Computed values

MnRh4Sn6 (I-42m), (131) surface
functional: r2SCAN
surface formation energy: 1.17 J m⁻²

AsF₅ (P6₃/mmc), (101̄1) slab
functional: r2SCAN+rVV10
surface formation energy: 0.11 J m⁻²

Fe₃Co intermetallic (P6̄m2), (101̄0) slab
functional: r2SCAN
surface formation energy: 2.12 J m⁻²

Nb₄V₂Si₅ (niobium vanadium silicide) (Ibam), (110) slab
functional: r2SCAN
surface formation energy: 2.03 J m⁻²

Ti6Al2N (I4/mmm), (001) surface
functional: r2SCAN
surface formation energy: 1.91 J m⁻²

V₈N (vanadium nitride) (P4₂/mnm), (101) slab
functional: r2SCAN
surface formation energy: 3.03 J m⁻²

Cs2O2 (Immm), (013) surface
functional: r2SCAN
surface formation energy: 0.18 J m⁻²

SeSi (Pnma), (101) slab
functional: r2SCAN+rVV10
surface formation energy: 0.15 J m⁻²

Mg₃NbRh₄ intermetallic (Pmmm), (010) slab
functional: r2SCAN
surface formation energy: 1.76 J m⁻²

MnAl₄ intermetallic (I4/m), (121) slab
functional: r2SCAN
surface formation energy: 0.96 J m⁻²

FeCoPd₆ intermetallic (P4/mmm), (112) slab
functional: r2SCAN
surface formation energy: 1.54 J m⁻²

NaSrP (sodium strontium phosphide) (P6̄2m), (101̄1) slab
functional: r2SCAN
surface formation energy: 0.70 J m⁻²

Ti₂Ta₃W intermetallic (P1̄), (1̄21) slab
functional: r2SCAN
surface formation energy: 2.51 J m⁻²

Ti₅Co intermetallic (Cmcm), (112) slab, ISPIN = 1
functional: r2SCAN
surface formation energy: 2.05 J m⁻²

Li₂S₃Sb (P1̄), (11̄1) slab
functional: r2SCAN
surface formation energy: 0.28 J m⁻²

TiAl3-type Ni₃Ta, (112) slab, ISPIN = 1
functional: r2SCAN
surface formation energy: 2.57 J m⁻²

KZnSb (potassium zinc antimonide) (P6̄m2), (0001) slab
functional: r2SCAN
remark: may be polar
surface formation energy: 0.70 J m⁻²

TiMnFe₄ intermetallic (P3̄m1), (101̄0) slab
functional: r2SCAN
surface formation energy: 2.35 J m⁻²

NbAs (niobium arsenide) (I4₁md), (110) slab
functional: r2SCAN
surface formation energy: 1.98 J m⁻²

Zn2Mn3O8 (P63mc), (0001) surface
functional: r2SCAN+U
remark: may be polar
surface formation energy: 0.82 J m⁻²

CuAu-I-type MnPt, (102) slab
functional: r2SCAN
surface formation energy: 2.07 J m⁻²

C36 Laves phase HfZn₂, (0001) slab
functional: r2SCAN
surface formation energy: 1.76 J m⁻²

Th3GeSi (Cmmm), (210) surface
functional: r2SCAN
surface formation energy: 1.39 J m⁻²

InSe₃Si (P3̄1m), (0001) slab
functional: r2SCAN
surface formation energy: 0.03 J m⁻²

Li₃V₂Sb₄ (lithium vanadium antimonide) (P6₃/mmc), (112̄0) slab
functional: PBEsol
surface formation energy: 0.88 J m⁻²

P4O3S6 (P21/m), (021) surface
functional: r2SCAN+D4
surface formation energy: 0.12 J m⁻²

MnCr2O4 (Fd-3m), (100) surface
functional: r2SCAN+U
remark: may be polar
surface formation energy: 1.99 J m⁻²

B₄C (Cm), (101̄) slab
functional: r2SCAN
remark: may be polar
surface formation energy: 3.49 J m⁻²

S₆Sb₃Y (P2₁/m), (001) slab
functional: r2SCAN+rVV10
surface formation energy: 0.27 J m⁻²

La12Ni6Ga (Im-3), (321) surface, no spin
functional: r2SCAN
surface formation energy: 0.87 J m⁻²

ScCuSi (scandium copper silicide) (P6̄2m), (112̄0) slab
functional: r2SCAN
surface formation energy: 1.86 J m⁻²

La₃Ni₂Ge₂ (lanthanum nickel germanide) (Pbcm), (111) slab, ISPIN = 1
functional: PBEsol
surface formation energy: 1.08 J m⁻²